First-principles data

HSE run on Ge dangling bond (backed by two Ge and one Si) with added SH near the interface of SiO2 on relaxed Si0.25Ge0.75(001), d_int = 0.5 Å (in Si0.25Ge0.75, from interface #2) (remark: one site in one model; one charge is only metastable; a lower structure may be missing; the passivant also bonds to other atoms; its rebonding leaves an atom further out short of a bond; its depth differs with its charge; this method missed its lab check) finished: +2/+1 CTL relative to the Si0.25Ge0.75 VBM = -0.14 eV, +1/0 CTL relative to the Si0.25Ge0.75 VBM = -1.19 eV